Computed values

Bi2CTe (Cm) by DFT (PBEsol) -> DOS within ~0.2 eV of EF 0.163 states/eV per atom, ⟨vF⟩ 4.434 10⁵ m/s